Simulation summary

CeH2P2O6 (space group P-3m1), sheet, 2 layers by DFT (PBEsol) → ionization energy 6.64 eV
TiSr2O3F2 (space group P4/nmm, tetragonal), (100)-oriented surface, 5.6 Å film by HSE12s → ionization energy 6.66 eV
TiNaK2OF5 (space group I4mm, tetragonal), (100)-oriented surface, 8.8 Å film by r2SCAN meta-GGA → ionization energy 7.20 eV
Ge4S2SeTe (space group R3m, rhombohedral), (11-20)-oriented surface, 5.9 Å film by DFT (PBEsol) → ionization energy 4.78 eV
CaHI (space group P4/nmm, tetragonal), 2D sheet, 1 layer by r2SCAN+D3(BJ) → ionization energy 6.79 eV
ilmenite-type TiNiO3, (11-20)-oriented surface, 10.0 Å film by HSE06 hybrid DFT (remark: not the ground state) → ionization energy 7.60 eV
TlLaSeTe (space group R3m, rhombohedral), (11-20)-oriented surface, 11.2 Å film by MVS → ionization energy 4.37 eV
Al3PAs2 (space group Cmc2_1, orthorhombic), (110)-oriented surface, 11.9 Å film by DFT-LDA → ionization energy 5.69 eV
FeAsSe (space group P21/c), (010) surface, 8.7 Å film by HSE06 hybrid DFT → ionization energy 4.63 eV
NbRbCl6 (space group R-3, rhombohedral), (11-20)-oriented surface, 4.7 Å film by MS0 → ionization energy 7.80 eV
VCsO3 (space group Pbcm, orthorhombic), (010)-oriented surface, 18.2 Å film by HSEsol → ionization energy 7.05 eV
TcKRb2O4 (space group I-4, tetragonal), (100)-oriented surface, 15.8 Å film by DFT (PBEsol) → ionization energy 2.82 eV
ZnHg2STe2 (space group P3m1, trigonal), (11-20)-oriented surface, 8.7 Å film by HSE06 hybrid DFT → ionization energy 5.76 eV
ReZrS4, Ta incorporated on the Re sublattice (Ta_Re) in a sheet, 1 in 6 by r2SCAN meta-GGA → ionization energy 5.79 eV
ZnHgS2 (space group Pmc2_1, orthorhombic), (010)-oriented surface, 13.8 Å film by r2SCAN meta-GGA → ionization energy 5.91 eV
Pt2HfS3Se3 (space group Cm, monoclinic), 2D sheet, 3 layers by r2SCAN+D3(BJ) (remark: doubtful) → ionization energy 5.79 eV
Li2RbF3 (space group I4/mmm, tetragonal), (100)-oriented surface, 9.6 Å film by r2SCAN meta-GGA → ionization energy 7.17 eV
Sn4CdSe5 (space group I4/m, tetragonal), (100)-oriented surface, 9.3 Å film by HISS → ionization energy 4.77 eV
CdPb3SSe3, 2D sheet by DFT (PBEsol) (remark: doubtful) → ionization energy 4.60 eV
CuCs5Sb2 (space group R-3m, rhombohedral), (11-20)-oriented surface, 15.9 Å film by HSE03 → ionization energy 2.16 eV
CuBaBSe3 (space group C2/m, monoclinic), (100)-oriented surface, 15.4 Å film by HSE12s+SOC (remark: doubtful: the cells may differ in a second way, such as a distortion that only some of them made, so their differences needn't come from the stated change) → ionization energy 4.47 eV
InAgSeTe (space group R3m, rhombohedral), (11-20)-oriented surface, 4.4 Å film by HSE06 hybrid DFT → ionization energy 6.22 eV
Al3InPAs3 (space group P3m1, trigonal), (11-20)-oriented surface, 8.1 Å film by HISS → ionization energy 6.07 eV
KLiS (space group P63/mmc), (11-20) surface, 4.2 Å film by DFT (PBEsol) → ionization energy 3.58 eV
Bi2ZnF12 (space group P-1, triclinic), 2D sheet, 2 layers by rVV10 → ionization energy 10.58 eV
BiSb2GaTe6 (space group P1, triclinic), 2D sheet, 2 layers by DFT-LDA → ionization energy 5.28 eV
CaBi2O4 (space group Fdd2), (010) surface, 11.9 Å film by DFT (PBEsol) → ionization energy 4.13 eV
OsRuTe4 (space group P2/m, monoclinic), (110)-oriented surface, 12.8 Å film by DFT (PBEsol) → ionization energy 4.58 eV
ullmannite-type IrSbSe, (001)-oriented surface, 6.2 Å film by vdW-DF-cx → ionization energy 4.86 eV
Hf3TiS2Se6 (space group C2), sheet, 2 layers by vdW-DF-C09 → ionization energy 5.74 eV
CaPS3, 2D sheet by r2SCAN meta-GGA → ionization energy 7.15 eV
MgSn4ZnO6 (space group Cm), sheet, 1 layer by r2SCAN meta-GGA (remark: doubtful) → ionization energy 5.31 eV